Simulation summary

With r2SCAN, we obtain for AgCoSe2 (silver cobalt selenide) (space group #11) an interband onset of 0.87 eV, a sunlight absorbed by an opaque piece of 58 %, a daylight through a 10 nm film of 28 %, a width of hyperbolic range of 0.00 eV and a mean interband ε2 from 800 to 2500 nm of 5.4.
Calculations on the Zr-Cu-Zn compound Zr2Cu5Zn5 (space group #47) with r2SCAN yield an elastic constant (C44) of 66.9 GPa, an elastic constant (C55) of 64.2 GPa and an elastic constant (C66) of 60.4 GPa.